At the r²SCAN+D4 level, a neutral Sb vacancy (site 2 of 4) in In2Al5P3Sb4 (Cm) (42-atom cell, from the pure elements) (remark: doubtful: it includes the strain energy of another functional's geometry) shows a formation energy of 3.8 eV.
According to r²SCAN+rVV10, a neutral Cu-on-Ru antisite in Sc4RuCu2Zn (R-3m, rhombohedral) (32-atom cell, from the pure elements) has a formation energy of 0.8 eV.
At the DFT-PBEsol level, a neutral Ar interstitial in AuAsTe (P-1) (30-atom cell, from the pure elements) shows a formation energy of 2.7 eV.
According to rVV10, a neutral Al self-interstitial in aluminum selenide (P3m1, trigonal) (45-atom cell, Se-rich) has a formation energy of 3.9 eV.
At the DFT-r2SCAN level, a neutral vacancy on the Al sublattice in Ti5AlSb2 (C2/c, monoclinic) (32-atom cell, from the pure elements) shows a formation energy of 3.4 eV.
At the SevenNet-l3i5 (machine-learned potential) level, a neutral vacancy on the Pt sublattice in RuPtNiAl3 (P4mm, tetragonal) (24-atom cell, from the pure elements) shows a formation energy of 1.8 eV.
At the DFT-PBEsol level, a neutral vacancy on the Na sublattice (site 3 of 3) in sodium sulfite (P-3, trigonal) (36-atom cell, from the pure elements) shows a formation energy of 3.6 eV.
At the DFT (LDA) level, a neutral O interstitial in SnGe6STe6 (Cm) (42-atom cell, from the pure elements) (remark: doubtful: it includes the strain energy of another functional's geometry) shows a formation energy of -1.3 eV.
At the DFT-HSE06 level, a neutral vacancy on the Sn sublattice (next to 1 Ni, 4 Pd and 4 Sn) in Pd3NiSn6 (P21/c, monoclinic) (40-atom cell, from the pure elements) (remark: doubtful: it includes the strain energy of another functional's geometry) shows a formation energy of 1.3 eV.
At the DFT-PBEsol level, a neutral vacancy on the Os sublattice in Ba2OsH6 (Fm-3m, cubic) (36-atom cell, from the pure elements) shows a formation energy of 5.6 eV.
According to DFT-HSE06, a neutral Si-on-Au antisite (site 1 of 3) in Sr2Au4ZnSi3 (P-4m2, tetragonal) (30-atom cell, from the pure elements) (remark: doubtful: it includes the strain energy of another functional's geometry) has a formation energy of 0.7 eV.
At the DFT-HSE06 level, a neutral Li interstitial in SnGe6Si9 (Pm) (32-atom cell, from the pure elements) (remark: doubtful: it includes the strain energy of another functional's geometry) shows a formation energy of 0.4 eV.
According to r²SCAN+D4, a neutral Hg self-interstitial in Hg8STe7 (Fmm2, orthorhombic) (32-atom cell, from the pure elements) (remark: doubtful: it includes the strain energy of another functional's geometry) has a formation energy of 1.3 eV.
At the DFT-PBEsol level, a neutral vacancy on the Sr sublattice in SrRu2SiP (I4mm, tetragonal) (25-atom cell, from the pure elements) shows a formation energy of 3.8 eV.
At the optB88-vdW level, a neutral Ga self-interstitial in GaAl5N4P2 (P3m1, trigonal) (36-atom cell, from the pure elements) (remark: doubtful: it includes the strain energy of another functional's geometry) shows a formation energy of 3.8 eV.
At the PET-OMAD-S (machine-learned potential) level, a neutral Mo vacancy in Y3MoC3 (Cmcm) (28-atom cell, from the pure elements) shows a formation energy of 5.3 eV.